Calculated properties

With hybrid DFT (HSE06), we obtain for the (100) surface plane of tetragonal BeZn₃Se₄ [I4̄2m] (5.5 Å thick layer) a mean distance to the nearest neighbour of 2.224 Å, a distance between the film's outermost nuclei of 6.011 Å and a shortest distance between two atoms of 2.118 Å.
With HISS, we obtain for triclinic ZrTiTe₃ [P1̄] a density of states within about 0.4 eV of the Fermi level of 0.162 states/eV per atom.
Calculations on tetragonal Cs₄In₂SeCl₉ [I4/mmm] (intermediate pair) with SCAN0 (remark: doubtful: it includes the strain energy of another functional's geometry) yield an interaction energy of the pair (negative for attraction) of -0.030 eV.
Calculations on the (110) surface plane of cubic MgHfIr₂ [Fm3̄m] (11.2 Å thick layer) with DFT (r2SCAN) (remark: doubtful) yield a density of states within about 0.2 eV of the Fermi level of 0.476 states/eV per atom.
With vdW-DF, we obtain for Mn substituting for Mg in Mg4LaZn8 [C2/m] (1 in 8) a density of states within about 0.4 eV of the Fermi level of 0.368 states/eV per atom, a spin polarisation near the Fermi level of -16.39 %, a net spin moment of the cell of 3.625 μB and a largest spin moment on one atom of 3.631 μB.
Calculations on a sheet of WSe2 with hybrid DFT (HSE06) yield an electron affinity of 3.50 eV.
Calculations on a neutral lanthanum interstitial (Laᵢ) in trigonal La₉In₃N₂ [P3̄m1] (supercell size: 28 atoms, reference: pure elements) with PET-OMAD-S (machine-learned potential) yield a defect formation energy of 1.56 eV.
Calculations on monoclinic PdPt₉Al₆ [Cm] (intermediate pair) with DFT (r2SCAN) yield a density of states within about 0.4 eV of the Fermi level of 0.280 states/eV per atom and an interaction energy of the pair (negative for attraction) of 0.001 eV.
Calculations on orthorhombic Co₇Cu₃ [Amm2] with DFT-PBEsol yield an energy of formation of 0.09 eV per atom.
Calculations on the (100) surface of Ba2Cu2Cd2S5 [C2/m] (6.6 Å film) with r2SCAN+SOC (remark: doubtful: it includes the strain energy of another functional's geometry) yield a surface energy of 0.56 J/m².
With DFT (r2SCAN), we obtain for neutral germanium on the tin site (GeSn) in rhombohedral SnGe₃Te₄ [R3m] (supercell size: 32 atoms, reference: pure elements) a defect formation energy of 0.36 eV.
Calculations on trigonal Pt₅S₈Se₂ [P3̄m1] with rVV10 yield a theoretical gap between filled and empty levels of 0.120 eV.